Al2 As2 Ga3 P3 (space group Imm2) by r2SCAN => D$_{calc}$ 3.941 g/cm3, average nearest-neighbour interatomic distance 2.390 angstrom, lattice constant a 3.923 angstrom, unit cell dimension b 3.923 angstrom, lattice parameter c 27.70 angstrom, average distance from the Ga site to its 4 nearest neighbors 2.406 angstrom